Computed values

Task: estimate the PBEsol result for Ba1 Rb2 Te4 Th1 (P2/m).
Answer: directionally averaged hole effective mass (harmonic mean) 0.536 m₀, VRH shear modulus G 13.17 GPa, E_VRH 33.38 GPa, ν (Hill average) 0.267 and polycrystalline longitudinal sound velocity 2.804 km/s

Q: What does r²SCAN give for Sn1 Sr2 (Fm-3m)?
A: The directionally averaged hole effective mass (harmonic mean) is 0.567 m₀.